First-principles data

Within r²SCAN, B2 ScAg (Pm-3m) (+1% uniaxial strain along [001]) is found to have a room-temperature resistivity of 19.3 μΩ·cm. Within PBE, PtAlCu2 (I-4m2) is found to have a volume of 13.4 Å^3/atom. Pt (Fm-3m) was studied in PBE, where its electronic DOS in a window of about ±0.2 eV centered on the Fermi energy equals 1.779 states/eV per atom, its average Fermi velocity equals 4.311 10⁵ m/s, its direction-averaged Drude plasma frequency equals 8.798 eV and its product of resistivity and electron mean free path, averaged over directions equals 3.514 10⁻¹⁶ Ω m². Measurements on it find a plasma energy of 5.1 eV. BaPbW2O8 (I-4) was studied in LDA, where its electron band mass equals 1.05 m0.